{"compound": "Ti5CrRh4", "space_group": "P4/mmm", "system": "(110) surface, 6.3 Å film", "method": "r²SCAN", "remark": "doubtful", "E_vac − E_F [eV]": 4.24}